Computed values

monoclinic MoCrSi2 [P2_1]; PBEsol; a: 4.705 Å; b-axis lattice constant: 4.717 Å; c: 4.706 Å; theoretical density: 6.492 g/cm3; average distance from each atom to its closest neighbor: 2.362 Å; lattice parameter β (conventional cell): 90.70 °